DFT results

We ran PBEsol on YNbO4 (space group Cmmm) and found that its frequency of the lowest Γ-point optical mode (negative values denote imaginary frequencies) is -180.2 cm⁻¹.